DFT results

Crystal, Case, Functional, Remark, Result
bare a-HfO₂, "etch step CHF3(g) → CF2 (near the surface, with no covalent bond to it) + F (on 1 Hf) + H (on 1 O) (CHF3 breaking its C-F bond), cell area 1.19 nm²", ωB97M-V//r2SCAN+rVV10, not checked against measurements; one patch of a glass that a learned potential made, "E(TS) − E(adsorbed state) 0.62 eV; TS energy relative to separated reactants -0.27 eV; Eb,rev 0.50 eV"
Zn/Ti co-substituted wurtzite AlN with cation-site fractions of 16.7% Zn and 16.7% Ti, "(0001) layer biaxially strained by +3%, one quasi-random Al₃₂Zn₈Ti₈N₄₈ structure, one polar domain", DFT (LDA), not checked against measurements, "stress-form piezoelectric constant (e33) 2.99 C/m2; stress-form piezoelectric constant (e31) -0.44 C/m2; stress-form piezoelectric constant (e15) -0.11 C/m2; effective piezoelectric stress coefficient e31,f of a clamped film -2.41 C/m2"